According to r2SCAN+D3(BJ), In$_{3}$BN$_{2}$P$_{2}$ [P3m1, trigonal] (at 3 gigapascals) has a density of electronic states g(E) within roughly 0.2 eV on either side of the Fermi level of 0.079 states/eV per atom.
According to DFT-PBEsol, Nb$_{5}$Ag$_{3}$ [C2/m, monoclinic] has a density of electronic states g(E) within roughly 0.2 eV on either side of the Fermi level of 0.850 states/eV per atom.
At the DFT (LDA) level, Ti5MoRu4 [P4/mmm] shows a density of electronic states g(E) within roughly 0.2 eV on either side of the Fermi level of 0.557 states/eV per atom.
According to hybrid DFT (HSE06), PdIn [Pm$\bar{3}$m, cubic] ((111)-plane biaxial strain: +1.5%) has a density of electronic states g(E) within roughly 0.2 eV on either side of the Fermi level of 0.254 states/eV per atom, a Fermi velocity averaged over the Fermi surface of 14.12 10⁵ m/s and an average in-plane stress (σ$_{xx}$ + σ$_{yy}$)/2 (tensile > 0) of 2.676 GPa.